{"compound": "amorphous In-Ga-Zn oxide (In:Ga:Zn = 2:1:3)", "system": "In atom (neighbours O at 2.10, 2.12, 2.20 and 2.28 Å; H at 1.79 Å; nearest metal Ga at 3.15 Å; 1.79 Å from the defect) at an O vacancy holding one H (charge -1; as H on metal; the missing O was bonded to 2 In and 2 Zn; nearest metals Zn at 1.7 Å, In at 1.8 Å, Zn at 2.0 Å, In at 2.4 Å and In at 3.5 Å)", "method": "r2SCAN ΔSCF", "remark": "not checked against measurements; a learned potential made the glass; it may ionize in a larger cell; metals trap two of the electrons, and in HSE06 such forms are almost never as stable as charge +1; without the cell's charged background, about 0.2 eV higher per unit of positive charge", "In 3d core-level binding energy shift relative to the In average in the defect-free film [eV]": -0.10}
{"compound": "amorphous Al2O3 on amorphous In3GaZn2O8", "system": "In atom (bonded to 4 O at 2.09 to 2.15 Å and 1 F at 2.24 Å; bonded to the added F; 0.7 Å into the amorphous Al2O3 from the interface) at an O vacancy with added F (charge +1; 1.2 Å into the amorphous In3GaZn2O8 from the interface) in a stack", "method": "PBEsol ΔSCF on HSE06 geometries", "remark": "atoms' shifts narrowly missed their lab check; one small model of the interface; includes this model's interface dipole", "In 3d core-level shift with respect to the mean binding energy in the interior of a-In3GaZn2O8 without the defect [eV]": 1.05, "ΔE_init(In 3d) relative to the mean binding energy inside defect-free a-In3GaZn2O8 [eV]": 0.72, "core-hole screening part of the indium 3d XPS peak shift from the mean position inside the defect-free amorphous In3GaZn2O8 layer [eV]": 0.33}
{"compound": "In-Zn-O in the amorphous phase (In:Zn at. ratio 1:5)", "system": "In atom (neighbours O at 1.98, 2.05, 2.13 and 2.14 Å; nearest metal Zn at 3.18 Å), defect-free, quenched sample 5", "method": "LAK ΔSCF on r2SCAN geometries", "remark": "not checked against measurements; a learned potential made the glass", "In 3d core-level binding energy shift relative to the In average in the defect-free film [eV]": 0.21}
{"compound": "In-Ga-O in the amorphous phase (In:Ga at. ratio 2:1)", "system": "In atom (with a share of the trapped electrons; neighbours O at 2.20, 2.22, 2.27, 2.30 and 2.44 Å; nearest metal Ga at 2.93 Å; 2.07 Å from the defect) at an O vacancy (charge 0; the missing O was bonded to 1 In and 2 Ga; nearest metals Ga at 1.5 Å, In at 2.1 Å, Ga at 2.1 Å, In at 3.0 Å and In at 3.5 Å)", "method": "r2SCAN ΔSCF", "remark": "not checked against measurements; a learned potential made the glass", "In 3d core-level binding energy shift relative to the In average in the defect-free film [eV]": 0.08}
{"compound": "In-Ga-O in the amorphous phase (In:Ga at. ratio 1:5)", "system": "metal with a share of the trapped electrons at interstitial H (charge -1; with two electrons trapped on metals)", "method": "LAK ΔSCF on r2SCAN geometries", "remark": "not checked against measurements; a learned potential made the glass; without the cell's charged background, about 0.2 eV higher per unit of positive charge; some sites may ionize in a larger cell; most sites include a lasting rearrangement of the glass; most sites are probably less stable than at charge +1", "mean shift in In 3d core-electron binding energy (ΔCEBE) across 23 sites where the atom is indium, measured from that element's average in the defect-free film [eV]": -0.45, "minimum In 3d core-level shift (CLS) across 23 In sites, referenced to the mean In binding energy in the defect-free film [eV]": -0.89, "ΔBE(In 3d) relative to the In mean in the defect-free film (max of 23 In sites) [eV]": -0.08, "mean In 3d core-level binding-energy shift over the 3 sites bonded to 3 O (relative to the In mean in the defect-free film) [eV]": -0.48, "mean In 3d core-level binding-energy shift over the 16 sites bonded to 4 O (relative to the In mean in the defect-free film) [eV]": -0.47, "mean In 3d core-level binding-energy shift over the 4 sites bonded to 5 O (relative to the In mean in the defect-free film) [eV]": -0.34}
{"compound": "indium monophosphide", "system": "Ir_In, charge +2, atom: In with 4 P at 2.54 to 2.66 Å, 4.1 Å from the defect", "method": "PBEsol ΔSCF on r2SCAN geometries", "remark": "such values missed their lab check, which had only other elements; one k-point can split like atoms by about 0.3 eV", "In 3d XPS chemical shift relative to the defect-free host [eV]": 0.35}
{"compound": "a-InGaZnO4 model prepared by cooling at 3 K/ps", "system": "In atom (with a share of the trapped electrons; neighbours O at 2.12, 2.22, 2.27 and 2.33 Å; nearest metal In at 2.86 Å; 1.78 Å from the defect) at an O vacancy holding one H (charge -1; as H on metal; the missing O was bonded to 2 In and 1 Zn; nearest metals In at 1.8 Å, In at 1.9 Å, Zn at 2.2 Å, Ga at 3.3 Å and Zn at 3.5 Å)", "method": "LAK ΔSCF on r2SCAN geometries", "remark": "not checked against measurements; a learned potential made the glass; it may ionize in a larger cell; metals trap two of the electrons, and in HSE06 such forms are almost never as stable as charge +1; without the cell's charged background, about 0.2 eV higher per unit of positive charge", "In 3d core-level binding energy shift relative to the In average in the defect-free film [eV]": -0.61}
{"compound": "amorphous In-Ga-Zn oxide (In:Ga:Zn = 10:1:1)", "system": "In atom (with a share of the trapped electrons; neighbours O at 2.10, 2.20, 2.24 and 2.26 Å; nearest metal In at 2.75 Å; 2.78 Å from the defect) at an O vacancy holding one H (charge -1; as H on metal; the missing O was bonded to 4 In; nearest metals In at 2.0 Å, In at 2.4 Å, Zn at 2.6 Å, In at 2.8 Å and In at 2.8 Å)", "method": "r2SCAN ΔSCF", "remark": "not checked against measurements; a learned potential made the glass; it may ionize in a larger cell; metals trap two of the electrons, and in HSE06 such forms are almost never as stable as charge +1; includes a lasting rearrangement of the glass; without the cell's charged background, about 0.2 eV higher per unit of positive charge", "In 3d core-level binding energy shift relative to the In average in the defect-free film [eV]": -0.16}
{"compound": "amorphous In-Ga-Zn oxide (In:Ga:Zn = 2:3:1)", "system": "In atom (neighbours O at 2.08, 2.09, 2.11, 2.16 and 2.29 Å; nearest metal Ga at 3.00 Å; 2.31 Å from the defect) at an O vacancy (charge +2; the missing O was bonded to 2 In and 2 Ga; nearest metals Ga at 2.1 Å, In at 2.3 Å, Ga at 2.4 Å, In at 2.7 Å and Ga at 3.3 Å)", "method": "LAK ΔSCF on r2SCAN geometries", "remark": "not checked against measurements; a learned potential made the glass; without the cell's charged background, about 0.2 eV higher per unit of positive charge", "In 3d core-level binding energy shift relative to the In average in the defect-free film [eV]": 0.50}
{"compound": "amorphous indium gallium zinc oxide with an atomic ratio of In:Ga:Zn = 2:1:2", "system": "In atom (with a share of the trapped electrons; neighbours O at 2.02, 2.06 and 2.16 Å; nearest metal Zn at 2.70 Å; 1.62 Å from the defect) at an O vacancy (charge 0; the missing O was bonded to 1 In, 1 Ga and 1 Zn; nearest metals Ga at 1.6 Å, In at 1.6 Å, Zn at 2.0 Å, In at 3.3 Å and Zn at 3.4 Å)", "method": "HSE06 ΔSCF on r2SCAN geometries", "remark": "not checked against measurements; a learned potential made the glass", "In 3d core-level binding energy shift relative to the In average in the defect-free film [eV]": 0.00}
{"compound": "amorphous indium gallium zinc oxide with an atomic ratio of In:Ga:Zn = 4:1:1", "system": "In atom (neighbours O at 2.12, 2.16, 2.19, 2.20 and 2.21 Å; H at 1.80 Å; nearest metal In at 2.96 Å; 1.8 Å from the defect) at an O vacancy holding two H (charge 0; as two H on metals; the missing O was bonded to 4 In; nearest metals In at 2.1 Å, In at 2.2 Å, In at 2.3 Å, In at 2.4 Å and Ga at 3.2 Å)", "method": "r2SCAN ΔSCF", "remark": "not checked against measurements; a learned potential made the glass", "In 3d core-level binding energy shift relative to the In average in the defect-free film [eV]": -0.12}
{"compound": "amorphous indium gallium zinc oxide with an atomic ratio of In:Ga:Zn = 1:4:1", "system": "In atom (with a share of the trapped electrons; neighbours O at 2.14, 2.23, 2.35 and 2.62 Å; nearest metal Zn at 2.90 Å; 4.02 Å from the defect) at interstitial H (charge -1; as a hydroxyl; nearest metals Zn at 2.4 Å, Ga at 2.5 Å, In at 2.6 Å, Zn at 2.7 Å and Zn at 2.7 Å)", "method": "LAK ΔSCF on r2SCAN geometries", "remark": "not checked against measurements; a learned potential made the glass; it may ionize in a larger cell; metals trap two of the electrons, and in HSE06 such forms are almost never as stable as charge +1; without the cell's charged background, about 0.2 eV higher per unit of positive charge", "In 3d core-level binding energy shift relative to the In average in the defect-free film [eV]": -0.79}
{"compound": "amorphous HfO2 film on amorphous InGaZn4O7", "system": "In atom (bonded to 4 O at 2.15 to 2.28 Å; 1.9 Å from the defect's centre; 4.1 Å into the amorphous InGaZn4O7 from the interface) at an O vacancy (charge 0; 5.5 Å into the amorphous InGaZn4O7 from the interface) in a stack", "method": "PBEsol ΔSCF on HSE06 geometries", "remark": "atoms' shifts narrowly missed their lab check; one small model of the interface", "ΔEB(In 3d) relative to the same atom in the defect-free system [eV]": -0.08, "initial-state component of the In 3d CLS vs. the same atom in the defect-free cell [eV]": 0.34, "screening part of the defect-induced In 3d core-level shift (same atom, with vs. without the defect) [eV]": -0.42}
{"compound": "In-Zn-O in the amorphous phase (In:Zn at. ratio 2:1)", "system": "In atom (with a share of the trapped electrons; neighbours O at 2.08, 2.25, 2.36 and 2.49 Å; nearest metal Zn at 2.76 Å; 1.8 Å from the defect) at an O vacancy with one H 4.4 Å away (charge -1; as H on metal; the missing O was bonded to 2 In and 2 Zn; the metals nearest to the vacant site are In at 1.8 Å, In at 2.0 Å, Zn at 2.2 Å, Zn at 3.2 Å and In at 3.5 Å)", "method": "HSE06 ΔSCF on r2SCAN geometries", "remark": "not checked against measurements; a learned potential made the glass; the structure isn't a minimum in HSE06; it may ionize in a larger cell; metals trap two of the electrons, and in HSE06 such forms are almost never as stable as charge +1; without the cell's charged background, about 0.2 eV higher per unit of positive charge", "In 3d core-level binding energy shift relative to the In average in the defect-free film [eV]": -0.34}
{"compound": "amorphous indium gallium zinc oxide with an atomic ratio of In:Ga:Zn = 3:1:1", "system": "In atom (neighbours O at 2.11, 2.13, 2.14, 2.20, 2.22 and 2.41 Å; nearest metal Ga at 2.96 Å), defect-free, quenched sample 6", "method": "HSE06 ΔSCF on r2SCAN geometries", "remark": "not checked against measurements; a learned potential made the glass", "In 3d core-level binding energy shift relative to the In average in the defect-free film [eV]": -0.02}
{"compound": "non-crystalline In2O3", "system": "In atom (neighbours O at 2.11, 2.11, 2.12, 2.18 and 2.19 Å; nearest metal In at 3.24 Å; 2.35 Å from the defect) at an O vacancy (charge +2; the missing O was bonded to 3 In; nearest metals In at 2.2 Å, In at 2.3 Å, In at 2.4 Å, In at 3.1 Å and In at 3.2 Å)", "method": "LAK ΔSCF on r2SCAN geometries", "remark": "not checked against measurements; a learned potential made the glass; without the cell's charged background, about 0.2 eV higher per unit of positive charge", "In 3d core-level binding energy shift relative to the In average in the defect-free film [eV]": 0.39}
{"compound": "amorphous indium gallium zinc oxide with an atomic ratio of In:Ga:Zn = 1:3:2", "system": "metal with a share of the trapped electrons at an O vacancy (charge 0)", "method": "r2SCAN ΔSCF", "remark": "not checked against measurements; a learned potential made the glass; some sites include a lasting rearrangement of the glass", "mean shift in In 3d core-electron binding energy (ΔCEBE) across 15 sites where the atom is indium, measured from that element's average in the defect-free film [eV]": -0.35, "minimum In 3d core-level shift (CLS) across 15 In sites, referenced to the mean In binding energy in the defect-free film [eV]": -0.67, "ΔBE(In 3d) relative to the In mean in the defect-free film (max of 15 In sites) [eV]": 0.07, "1σ spread of the In 3d core-level binding-energy shift over 15 sites where that atom is In [eV]": 0.21, "mean In 3d core-level binding-energy shift over the 6 sites bonded to 3 O (relative to the In mean in the defect-free film) [eV]": -0.35, "mean In 3d core-level binding-energy shift over the 7 sites bonded to 4 O (relative to the In mean in the defect-free film) [eV]": -0.30}
{"compound": "amorphous indium gallium zinc oxide with an atomic ratio of In:Ga:Zn = 3:1:2", "system": "In atom (with a share of the trapped electrons; neighbours O at 2.13, 2.17, 2.23 and 2.39 Å; nearest metal Zn at 3.05 Å; 1.87 Å from the defect) at an O vacancy (charge 0; the missing O was bonded to 3 In; nearest metals In at 1.9 Å, In at 1.9 Å, In at 2.3 Å, Zn at 3.5 Å and Zn at 3.5 Å)", "method": "r2SCAN ΔSCF", "remark": "not checked against measurements; a learned potential made the glass", "In 3d core-level binding energy shift relative to the In average in the defect-free film [eV]": -0.20}
{"compound": "amorphous indium gallium zinc oxide with an atomic ratio of In:Ga:Zn = 1:2:1", "system": "In atom (with a share of the trapped electrons; neighbours O at 2.13, 2.19, 2.23, 2.30 and 2.47 Å; nearest metal Zn at 2.66 Å; 2.08 Å from the defect) at an O vacancy (charge 0; the missing O was bonded to 2 In, 1 Ga and 1 Zn; nearest metals Zn at 1.7 Å, In at 2.1 Å, In at 2.1 Å, Ga at 2.5 Å and In at 3.3 Å)", "method": "LAK ΔSCF on r2SCAN geometries", "remark": "not checked against measurements; a learned potential made the glass", "In 3d core-level binding energy shift relative to the In average in the defect-free film [eV]": -0.76}
{"compound": "amorphous indium gallium zinc oxide with an atomic ratio of In:Ga:Zn = 1:1:2", "system": "In atom (with a share of the trapped electrons; neighbours O at 2.11, 2.14, 2.29 and 2.30 Å; nearest metal Ga at 2.67 Å; 1.62 Å from the defect) at an O vacancy (charge 0; the missing O was bonded to 1 In, 1 Ga and 2 Zn; nearest metals Ga at 1.6 Å, In at 1.6 Å, Zn at 2.7 Å, Zn at 2.9 Å and Ga at 3.1 Å)", "method": "r2SCAN ΔSCF", "remark": "not checked against measurements; a learned potential made the glass", "In 3d core-level binding energy shift relative to the In average in the defect-free film [eV]": -0.18}
{"compound": "model 2 of an amorphous SiO2 film on amorphous InGaZnO4", "system": "In atom (bonded to 5 O at 2.07 to 2.48 Å and 1 N at 2.12 Å; bonded to the added N; 0.3 Å into the amorphous InGaZnO4 from the interface) at an O vacancy with added N (charge +1; 1.6 Å into the amorphous SiO2 from the interface) in a stack", "method": "r2SCAN ΔSCF on HSE06 geometries", "remark": "atoms' shifts narrowly missed their lab check; one small model of the interface", "ΔEB(In 3d) relative to the same atom in the defect-free system [eV]": 0.28}
{"compound": "amorphous indium gallium zinc oxide with an atomic ratio of In:Ga:Zn = 4:2:3", "system": "In atom (with a share of the trapped electrons; neighbours O at 2.12, 2.15 and 2.26 Å; nearest metal Zn at 2.80 Å; 1.91 Å from the defect) at an O vacancy (charge 0; the missing O was bonded to 2 In and 2 Zn; nearest metals Zn at 1.8 Å, In at 1.9 Å, Zn at 2.1 Å, In at 2.4 Å and Ga at 3.4 Å)", "method": "HSE06 ΔSCF on r2SCAN geometries", "remark": "not checked against measurements; a learned potential made the glass", "In 3d core-level binding energy shift relative to the In average in the defect-free film [eV]": -0.39}
{"compound": "In-Zn-O in the amorphous phase (In:Zn at. ratio 5:1)", "system": "In atom (neighbours O at 2.16, 2.17, 2.18, 2.19, 2.24 and 2.27 Å; nearest metal In at 3.01 Å), defect-free, quenched sample 3", "method": "HSE06 ΔSCF on r2SCAN geometries", "remark": "not checked against measurements; a learned potential made the glass", "In 3d core-level binding energy shift relative to the In average in the defect-free film [eV]": -0.14}
{"compound": "amorphous indium gallium zinc oxide with an atomic ratio of In:Ga:Zn = 3:2:1", "system": "In atom (with a share of the trapped electrons; neighbours O at 2.16, 2.22, 2.22 and 2.29 Å; nearest metal Zn at 3.01 Å; 1.89 Å from the defect) at an O vacancy (charge 0; the missing O was bonded to 3 In and 1 Zn; nearest metals In at 1.9 Å, Zn at 1.9 Å, In at 2.1 Å, In at 3.2 Å and Zn at 3.5 Å)", "method": "r2SCAN ΔSCF", "remark": "not checked against measurements; a learned potential made the glass; it may ionize in a larger cell", "In 3d core-level binding energy shift relative to the In average in the defect-free film [eV]": -0.57}
{"compound": "m-hafnium(IV) oxide", "system": "Ta_Hf-In_Hf complex, charge 0, atom: In with 7 O at 2.10 to 2.38 Å, part of the defect", "method": "r2SCAN ΔSCF", "remark": "such values missed their lab check, which had only other elements", "In 3d BE shift referenced to the indium-on-hafnium defect with charge -1 [eV]": 0.27, "initial-state term of ΔEB(In 3d) (reference: In on the Hf site, defect charge -1) [eV]": 0.27, "final-state relaxation contribution to the In 3d BE shift (reference: In on the Hf sublattice at charge -1) [eV]": 0.00}
{"compound": "amorphous In-Zn oxide (In:Zn = 1:1)", "system": "In atom (with a share of the trapped electrons; neighbours O at 2.14, 2.14, 2.22 and 2.52 Å; nearest metal Zn at 2.61 Å; 2.33 Å from the defect) at an O vacancy holding one H (charge -1; as H on metal; the missing O was bonded to 3 In; nearest metals In at 2.1 Å, In at 2.2 Å, In at 2.3 Å, Zn at 3.1 Å and Zn at 3.2 Å)", "method": "LAK ΔSCF on r2SCAN geometries", "remark": "not checked against measurements; a learned potential made the glass; it may ionize in a larger cell; metals trap two of the electrons, and in HSE06 such forms are almost never as stable as charge +1; without the cell's charged background, about 0.2 eV higher per unit of positive charge", "In 3d core-level binding energy shift relative to the In average in the defect-free film [eV]": -0.52}
{"compound": "amorphous In-Ga-Zn oxide (In:Ga:Zn = 2:1:1)", "system": "In atom (with a share of the trapped electrons; neighbours O at 2.11, 2.12, 2.13 and 2.18 Å; nearest metal Zn at 2.83 Å; 2.09 Å from the defect) at an O vacancy (charge 0; the missing O was bonded to 3 In and 1 Zn; nearest metals Zn at 1.5 Å, In at 2.1 Å, In at 2.1 Å, In at 2.6 Å and In at 3.5 Å)", "method": "HSE06 ΔSCF on r2SCAN geometries", "remark": "not checked against measurements; a learned potential made the glass; it may ionize in a larger cell", "In 3d core-level binding energy shift relative to the In average in the defect-free film [eV]": -0.78}
{"compound": "amorphous HfO2 on amorphous In2O3", "system": "In atom (bonded to 4 O at 2.04 to 2.12 Å and 1 F at 2.21 Å; bonded to the added F; 0.7 Å into the amorphous HfO2 from the interface) at an O vacancy with added F (charge +1; 2.3 Å into the amorphous HfO2 from the interface) in a stack", "method": "PBEsol ΔSCF on HSE06 geometries", "remark": "atoms' shifts narrowly missed their lab check; one small model of the interface", "ΔEB(In 3d) relative to the same atom in the defect-free system [eV]": 0.45, "initial-state component of the In 3d CLS vs. the same atom in the defect-free cell [eV]": 0.41, "screening part of the defect-induced In 3d core-level shift (same atom, with vs. without the defect) [eV]": 0.04}
{"compound": "zinc monoxide", "system": "In_Zn-Ag_Zn complex, charge 0, atom: In with 4 O at 2.03 to 2.07 Å, part of the defect", "method": "PBEsol ΔSCF on r2SCAN geometries", "remark": "such values missed their lab check, which had only other elements", "In 3d BE shift referenced to the indium-on-zinc defect with charge +1 [eV]": -0.50}
{"compound": "amorphous In-Ga-Zn oxide (In:Ga:Zn = 5:1:3)", "system": "In atom (with a share of the trapped electrons; neighbours O at 2.15, 2.17, 2.26 and 2.60 Å; nearest metal Zn at 2.61 Å; 3.01 Å from the defect) at interstitial H (charge -1; as a hydroxyl; nearest metals Zn at 2.4 Å, Zn at 2.5 Å, In at 2.7 Å, In at 3.0 Å and Zn at 3.1 Å)", "method": "LAK ΔSCF on r2SCAN geometries", "remark": "not checked against measurements; a learned potential made the glass; it may ionize in a larger cell; metals trap two of the electrons, and in HSE06 such forms are almost never as stable as charge +1; without the cell's charged background, about 0.2 eV higher per unit of positive charge", "In 3d core-level binding energy shift relative to the In average in the defect-free film [eV]": -0.98}
{"compound": "In-Ga-O in the amorphous phase (In:Ga at. ratio 3:1)", "system": "In atom (with a share of the trapped electrons; neighbours O at 2.13, 2.14 and 2.24 Å; nearest metal In at 2.78 Å; 1.3 Å from the defect) at an O vacancy with one H 2.3 Å away (charge -1; as H on metal; the missing O was bonded to 3 In; the metals nearest to the vacant site are In at 1.3 Å, In at 2.0 Å, In at 2.5 Å, In at 3.7 Å and In at 3.8 Å)", "method": "LAK ΔSCF on r2SCAN geometries", "remark": "not checked against measurements; a learned potential made the glass; the structure isn't a minimum in HSE06; it may ionize in a larger cell; metals trap two of the electrons, and in HSE06 such forms are almost never as stable as charge +1; without the cell's charged background, about 0.2 eV higher per unit of positive charge", "In 3d core-level binding energy shift relative to the In average in the defect-free film [eV]": -0.28}
{"compound": "amorphous indium gallium zinc oxide with an atomic ratio of In:Ga:Zn = 5:1:6", "system": "nearest metal to an H on metal at interstitial H (charge -1)", "method": "r2SCAN ΔSCF", "remark": "not checked against measurements; a learned potential made the glass; without the cell's charged background, about 0.2 eV higher per unit of positive charge; some sites include a lasting rearrangement of the glass; most sites probably have a lower form", "mean shift in In 3d core-electron binding energy (ΔCEBE) across 9 sites where the atom is indium, measured from that element's average in the defect-free film [eV]": -0.14, "minimum In 3d core-level shift (CLS) across 9 In sites, referenced to the mean In binding energy in the defect-free film [eV]": -0.53, "ΔBE(In 3d) relative to the In mean in the defect-free film (max of 9 In sites) [eV]": 0.16, "mean shift in Zn 2p core-electron binding energy (ΔCEBE) across 18 sites where the atom is zinc, measured from that element's average in the defect-free film [eV]": 0.12, "minimum Zn 2p core-level shift (CLS) across 18 Zn sites, referenced to the mean Zn binding energy in the defect-free film [eV]": -0.30, "ΔBE(Zn 2p) relative to the Zn mean in the defect-free film (max of 18 Zn sites) [eV]": 0.74}